We ran r²SCAN+rVV10 on a top Si atom (originally bonded to 3 N and 1 F) carrying 1 NH2 (the surface has 1 F fewer) on F/NH-terminated β-Si3N4(0001) (6.0 F/nm², 6.0 NH/nm²) (1.50 nm² slab cell) and found that its Bader net atomic charge (NAC) of Si is 3.23 e, its overall QTAIM (Bader) charge of the ligands is -0.79 e, its displacement of the Si atom toward the vacuum is 0.06 Å, its shortest Si–surface bond length is 1.70 Å and its residual coordination number of the Si atom to the surface is 3.